Calculated properties

[r2SCAN+rVV10//rev-vdW-DF2] step from cyclo[C(CH2CH2)CH(O)CHCHCHCH]* and O* (initial state) to cyclo[C(CH2CH)CH(O)CHCHCHCH]* and OH* (final state) on the Ru(10-11) facet (remark: the same calculation in rev-vdW-DF2 missed its lab check): reaction barrier referenced to the separately adsorbed reactants = 1.34 eV
[optB88-vdW//rev-vdW-DF2] step from cyclo[C(CHCH2)CHCHCHCHCH]* and O* (initial state) to cyclo[C(CHCH)CHCHCHCHCH]* and OH* (final state) on the Mo(110) facet (remark: the same calculation in rev-vdW-DF2 missed its lab check): reaction barrier referenced to the separately adsorbed reactants = 1.43 eV
[r2SCAN+rVV10//rev-vdW-DF2] CH2CH* + O* → C2H2* + OH* on Ir(111) (remark: the same calculation in rev-vdW-DF2 missed its lab check): reaction barrier referenced to the separately adsorbed reactants = 1.35 eV
[rev-vdW-DF2] Rh(CH2CHCH2)2* + H* → Rh(CH2CHCH2)* + CH3CHCH2* on Rh(111) (remark: this method missed its lab check; the saddle is only one stage's, and another may be higher; DFT didn't follow the whole path): reaction barrier referenced to the separately adsorbed reactants = 0.90 eV